DFT results

We ran transition-state theory on RPBE//r²SCAN+rVV10 on the reaction WF6 → WF5* + F* (dissociative adsorption) on bare α-quartz SiO2(0001), closed by siloxane bridges (1.44 nm² cell) (remark: r2SCAN+rVV10 missed its lab check on barriers; may be largely strain) and found that its log10 of the pseudo-first-order rate constant (s⁻¹) for reaction of a free site with the gas at 1 Torr and 100 °C is -47.0, its log10 of the pseudo-first-order rate constant (s⁻¹) for reaction of a free site with the gas at 1 Torr and 200 °C is -36.9, its log10 of the pseudo-first-order rate constant (s⁻¹) for reaction of a free site with the gas at 1 Torr and 300 °C is -30.3 and its log10 of the pseudo-first-order rate constant (s⁻¹) for reaction of a free site with the gas at 1 Torr and 400 °C is -25.6.
We ran DD-r²SCAN + one-dimensional multiphonon theory with HSE06 coupling on interstitial Au in zinc-blende GaAs [F-43m] (net spin 1 μB at charge 0 and 0 μB at charge -1, in a metastable form at charge -1) (remark: one charge is never the lowest (negative U); such values missed their lab check badly, and real capture can be far faster) and found that its direct NMP electron capture cross section, 300 K, charge state 0 is 4.9e-15 cm².
We ran LDA on zinc blende GaN co-doped with 4.17% Li and 8.33% Si on the cation sites (σ = 0, single SQS configuration, Ga₄₂Si₄Li₂N₄₈) (remark: not checked against measurements) and found that its ΔE vs. wurtzite (B4) is 38.6 meV per formula unit.
When the strontium–nitrogen complex (Sr_Hf–N_O) in ZrHfO₄ [Pc] (polar orthorhombic phase, Hf and Zr in alternate (001) planes, charge +1, at a 3-fold site of O, C1 symmetry, local vibrational mode: the only one) is calculated with RPBE at r²SCAN's lattice (remark: its lab check passed, but had no case like this), the vibrational frequency in the harmonic approximation is 890 cm-1.
We ran harmonic transition-state theory on r²SCAN+rVV10//rev-vdW-DF2 on the reaction TiF4* → TiF3* + F* on Al-terminated γ-TiAl(110) precovered with 6.6 C2H5 per nm² (1.37 nm² cell) (remark: the same calculation in rev-vdW-DF2 missed its lab check on clean surfaces' barriers; the surface itself rearranges; the layer rearranges into a higher form than its reference, and a lower one may exist; may include a further rebuilding of the surface; any barrier to entering the layer is left out; the slab's lower magnetic state isn't used; may be too fast, as any rise to the separated fragments isn't counted) and found that its log10 of the probability of reaction per impinging gas molecule at 300 °C, provided the layer does not block it is -1.6.
When an O atom (bonded to 2 In and 2 Ga; 2.47 Å from the defect) at interstitial H (charge -1; as H on metal; nearest metals Ga at 1.7 Å, In at 1.8 Å, Ga at 2.3 Å, In at 2.8 Å and Ga at 3.6 Å) in amorphous indium gallium oxide with an atomic In:Ga ratio of 1:5 is calculated with LAK on r²SCAN geometries (remark: such values missed their lab check; a learned potential made the glass; usually not the lowest form at this charge), the NQCC C_Q for ¹⁷O is 1.44 MHz.
When the reaction HCOOH* → COOH* + H* on Ru(10-15) precovered with 1.2 chd per nm² (1.69 nm² cell, chd: 1,3-cyclohexadiene) is calculated with harmonic transition-state theory on r²SCAN+rVV10//rev-vdW-DF2 (remark: the same calculation in rev-vdW-DF2 missed its lab check on clean surfaces' barriers; any barrier to entering the layer is left out; the saddle is mainly another motion than the bond's breaking), the log10 of the probability of reaction per impinging gas molecule at 300 °C, provided the layer does not block it is 0.0.
We ran r²SCAN on an H atom (neighbours Zn at 1.62 Å (which has 3 O), In at 1.94 Å (5 O); nearest O at 2.62 and 2.68 Å) at an O vacancy holding one H (charge -1; as H on metal; the missing O was bonded to 3 In and 1 Zn; nearest metals In at 2.1 Å, Zn at 2.3 Å, In at 2.4 Å, In at 2.4 Å and In at 3.1 Å) in a-In–Ga–Zn–O with cation ratio In:Ga:Zn = 1:3:6 (remark: such values missed their lab check, which had only other elements; a learned potential made the glass; it may ionize in a larger cell; metals trap two of the electrons, and in HSE06 such forms are almost never as stable as charge +1) and found that its ²H quadrupolar coupling constant (C_Q) is 0.062 MHz and its electric field gradient asymmetry parameter is 0.32.